With HSE06 + transition-state theory with a kT/h prefactor, we obtain for a Ge dangling bond (backed by two Ge and one O) near the interface of Al2O3 on Ge(001) (0.3 Å into the Ge from interface 2, the lower (001) face of Ge against Al2O3, total charge 0, reaction: Ge• + H2 → Ge-H + H) (remark: one path at one site in one model; the released atom ends up bonded, not free; an end point may not be fully relaxed; more than one step, with one saddle converged; not checked against measurements) a base-10 logarithm of the reverse rate constant (s⁻¹) including zero-point energy at 125 °C of 4.7 and a base-10 logarithm of the reverse rate constant (s⁻¹) including zero-point energy at 400 °C of 8.3.